Simulation summary

formula; symmetry; case; functional; remark; result
aqueous [Ni(C4H4O4)(H2O)5]; -; "octahedral, triplet, ligand bound by 1 carboxyl O; ligand, in any protonation state: succinate"; B3LYP-D4/C-PCM with no outer waters; -; highest harmonic wavenumber 3827 cm-1
one Bi adatom on free-standing 1L 1H-MoS2 with one substitutional Nb (Nb_Mo); -; at the saddle point for penetration through the sheet; r²SCAN+rVV10; -; "shortest Bi-Mo distance 2.98 Å; deformation energy of the sheet 10.02 eV"
single Mg impurity atom in glassy SiO2 with 1 OH group to 6 Si; -; EF = Eg/2 above the VBM; HSE06 on r²SCAN geometries; "not checked against measurements; the glass is a bond-switching model"; most stable charge state 2 e
copper dialuminide (CuAl2); #140; (001) surface, outer planes as cut: Al4/Cu2/Al4/Cu2 at depths of 0.0/1.2/2.4/3.7 Å, axes: 6.0 × 6.0 × 4.9 Å; optB88-vdW//rev-vdW-DF2; not checked against measurements; work function 4.1 eV
the reaction Al(CH2CHCH2)(N(CH3)2)* → Al(N(CH3)2)* + CH2CHCH2* on Al/Rh-terminated RhAl(110); -; -; optB88-vdW//rev-vdW-DF2; the same calculation in rev-vdW-DF2 missed its lab check; activation barrier from the adsorbed reactant 0.72 eV
aqueous equilibrium [In(SO4)(H2O)5]⁺ + SO4²⁻ ⇌ [In(SO4)2(H2O)4]⁻ + H2O; -; ligand, in any protonation state: sulfate; PBE0-D3(BJ)/SMD//B3LYP-D4 with 12 explicit outer waters; "the same calculation in ωB97M-V/SMD missed its lab check; the method's mean absolute error on like measurements is 2.2 log units"; log10 of the binding constant at 25 °C 1.6
gas-phase reaction e + IrH2Cl → IrH2 + Cl⁺ + 2e; -; -; PBE0-D3(BJ)//ωB97X-D3(BJ); not checked against measurements; thermochemical threshold energy at 0 K 16.40 eV
gas-phase reaction TiPhCl3 → TiCl3 + Ph; -; -; r²SCAN-D4//PBE0-D3(BJ); not checked against measurements; bond dissociation enthalpy at 298 K 261.8 kJ/mol
single gas-phase pair of neutral S and Ge atoms; -; ΔE = E_pair − ΣE_atom, lowest electronic state identified; scalar-relativistic CCSD(T); not checked against measurements; "interaction energy (0.2 Å apart) 9650.5 eV; interaction energy (0.25 Å apart) 5996.2 eV; interaction energy (0.3 Å apart) 3871.3 eV; interaction energy (0.35 Å apart) 2614.8 eV; interaction energy (0.4 Å apart) 1844.8 eV; interaction energy (0.45 Å apart) 1352.0 eV"
Al_Hf in the TaN(001)/a-HfO2/TaN(001) stack; -; d = 2.4 Å from the electrode's outermost plane, interface 1, 1 N + 6 O coordination, 8.0×10¹³ cm^-2; LAK; "one site in one model; includes another atom's leaving its site; includes a wider rearrangement of the stack; only its sign was checked against measurements"; shift of the electron barrier (positive if the effective work function rises) -0.10 eV
amorphous Ga2O3; -; "O atom (bonded to 3 Ga; 3.33 Å from the defect) at interstitial H (charge -1; as a hydroxyl; nearest metals Ga at 2.6 Å, Ga at 2.6 Å, Ga at 2.8 Å, Ga at 2.8 Å and Ga at 2.9 Å)"; DFT-r2SCAN; "not checked against measurements; a learned potential made the glass; metals trap two of the electrons, and in HSE06 such forms are almost never as stable as charge +1; without the cell's charged background, about 0.2 eV higher per unit of positive charge; with the core hole its sign may differ"; "initial-state O 1s binding-energy shift (relative to its element's mean in the defect-free film) -0.46 eV; initial-state O 1s binding-energy shift (relative to the same atom without the defect) 0.01 eV"
wz-AlN:In,Y with 8.33% In and 8.33% Y as percentages of all cation sites; -; σ = 0, single SQS configuration, Al40In4Y4N48; r²SCAN+rVV10; -; "mean Born effective charge of N (perpendicular to c) -2.63 e; mean Born effective charge of N (along c) -2.77 e"
amorphous In2O3; -; O atom (bonded to 4 In at 2.13 to 2.34 Å), melt-quench model no. 1, without defects; HSE06 on r²SCAN geometries; "such values missed their lab check; a learned potential made the glass"; quadrupole coupling C_Q of ¹⁷O -2.16 MHz
amorphous SiO2 surface with an OH density of 4.1 nm⁻²; -; "reaction [C2H3O2]* + Hf(NMe2)4 → NMe2* + [C2H3O2]Hf(NMe2)3 (Hf(NMe2)4 = tetrakis(dimethylamido)hafnium) at a full inhibitor layer of acetic acid (bound by AcOH + OH* → C2H3O2* + H2O; 3.4 per nm²), 1.45 nm² supercell"; optB88-vdW//r²SCAN+rVV10; "not checked against measurements; one patch of a glass that a learned potential made; the slab has a lower form"; "reaction energy (from the separated reactants to the adsorbed products) -2.03 eV; reaction energy (from the separated reactants to the separated products) -0.71 eV"
AlH3(N(CH3)3) adsorbed on Al/Ni-terminated NiAl(110) precovered with 6.4 Cl per nm²; -; surface cell area 0.94 nm²; rev-vdW-DF2; "the layer rearranges into a higher form than its reference, and a lower one may exist; the search may have missed a lower arrangement of the layer"; "shortest bond from adsorbate Al to surface Ni 2.46 Å; shortest bond from adsorbate Al to surface Al 2.71 Å; shortest bond from adsorbate H to surface Ni 1.57 Å; shortest bond from adsorbate H to surface Al 1.68 Å; Al-N bond length within the adsorbate 2.07 Å; longest C-N bond length within the adsorbate 1.50 Å"
InAs (space group F-43m) doped with 2.8×10²⁰ cm⁻³ Ge occupying 1.56% of the As sublattice; -; neutral dopants in a periodic supercell, lattice constants fixed at the undoped r2SCAN+rVV10 values, without SOC; TASK on r²SCAN geometries; not checked against measurements; "band velocity relative to the undoped band's (corrected for the array's band folding, at the Fermi surface) 0.94; spectral weight kept by the unfolded band (at the Fermi surface) 84 %; share of the band on Ge (at the Fermi surface) 6.7 %; share of the band on the replaced atom before doping (at the Fermi surface) 1.2 %"